We ran r²SCAN on Ir5Pt3 intermetallic (space group P4/mmm) (at a pressure of 5 GPa) and found that its unit-cell parameter a is 2.728 Å, its c is 15.49 Å, its crystal density is 22.27 g/cm^3, its average nearest-neighbor distance ⟨dNN⟩ is 2.689 Å, its distance from iridium to the closest atom in its first coordination shell is 2.650 Å and its longest Ir–neighbour distance in the first coordination sphere is 2.779 Å. When LiLuS2 (lithium lutetium sulfide) (space group I41/amd) is calculated with r²SCAN, the one-third of the trace of the high-frequency dielectric tensor is 5.604, the mean long-wavelength refractive index is 2.367 and the birefringence (ne − no) is -0.052. We ran HSE06 on AsISr2 (space group R-3m) (remark: without LO-TO splitting) and found that its highest optical phonon frequency at Γ is 152 cm⁻¹. When ordered CsZnAs0.5P0.5 (space group C2/m) is calculated with r²SCAN (remark: doubtful), the me* is 0.37 m_e. When Ga2Te3 (space group Cc) is calculated with r²SCAN, the cell volume per atom is 32.2 Å^3/atom. We ran BEEF-vdW on ordered Ba0.5Ca0.5HOAt (space group Cm) and found that its ω_max(Γ) of the simulation cell is 3736 cm⁻¹ and its alloy formation enthalpy from the C2/m parent compounds CaHOAt and BaHOAt is 13.62 meV per atom. When ordered BeHgSe1.5Te0.5 (space group R3m) is calculated with rSCAN, the theoretical band-gap energy is 0.00 eV. When Mg2CdZnSe4 (space group R3m) is calculated with PBEsol, the bulk modulus B is 52 GPa.